compound & symmetry & case & method & remark & result \\
\hline
Ba$_5$Bi$_3$O & Fmmm, no. 69 & - & r2SCAN+D3(BJ) & - & density of states within about 0.4 eV of the Fermi level 0.249 states/eV per atom \\
Co$_2$HfSi$_2$ & Fmmm, no. 69 & - & DFT-PBEsol & doubtful: it relaxed to a cell whose proportions differ from the given one's by over 8% & density of states within about 0.4 eV of the Fermi level 0.550 states/eV per atom \\
L12 TiRh$_3$ & - & point defect Cu$_\text{Rh}$, 4.17% Cu & DFT-PBEsol & - & density of states within about 0.4 eV of the Fermi level 0.865 states/eV per atom \\
MnPd$_5$Bi & P4/mmm, no. 123 & neutral point defect V$_\text{Pd}$ (10-fold site), 28-atom cell & DFT-r2SCAN & - & density of states within about 0.4 eV of the Fermi level 0.409 states/eV per atom; spin polarisation near the Fermi level 9.68 %; net spin moment of the cell 18.81 μB; largest spin moment on one atom 4.347 μB \\
SrMg2ScAu4 & R-3m & neutral Sc-on-Au antisite (4-fold site), 32-atom cell & SOGGA & - & density of states within about 0.4 eV of the Fermi level 0.570 states/eV per atom \\
CoPd$_7$ & Fm-3m, no. 225 & point defect Ag$_\text{Pd}$ (next to 2 Co and 10 Pd), 1 in 28 & DFT-r2SCAN & - & density of states within about 0.4 eV of the Fermi level 0.932 states/eV per atom; spin polarisation near the Fermi level -42.50 %; net spin moment of the cell 19.21 μB; largest spin moment on one atom 2.402 μB \\
Ti6VSb2 & P-62m & - & DFT-r2SCAN & - & density of states within about 0.4 eV of the Fermi level 0.958 states/eV per atom \\
TiCoAl & I4mm, no. 107 & neutral point defect V$_\text{Co}$, 27-atom cell & vdW-DF-C09 & - & density of states within about 0.4 eV of the Fermi level 0.947 states/eV per atom \\
ScNi$_4$Cu & F-43m, no. 216 & neutral point defect Cu$_\text{Sc}$, 24-atom cell & MS2 & - & density of states within about 0.4 eV of the Fermi level 0.901 states/eV per atom \\
TaPt4Zn3 & P4/mmm & neutral Pt-on-Zn antisite (site 2 of 2), 32-atom cell & DFT-HSE06 & - & density of states within about 0.4 eV of the Fermi level 0.287 states/eV per atom \\
4Ha-TaSe$_2$ & - & point defect Y$_\text{Ta}$ (site 3 of 3), 25% Y & rVV10 & - & density of states within about 0.4 eV of the Fermi level 0.755 states/eV per atom \\
YScPd & P31m, no. 157 & point defect Zn$_\text{Sc}$, 1 in 9 & r2SCAN+SOC & - & density of states within about 0.4 eV of the Fermi level 0.937 states/eV per atom \\